ZrTiO4 (Pmn21), (100) surface, 3.9 Å film by HSE06 hybrid DFT → electron affinity χ 2.72 eV